Task: estimate the CAM-B3LYP result for Gd(NO3)(OH)2 in P21 (on the r2SCAN+rVV10 structure).
Answer: computed electronic band gap 8.87 eV

Task: estimate the r²SCAN-L result for Ba6SbB3S12 in P2_1/c.
Answer: computed electronic band gap 2.72 eV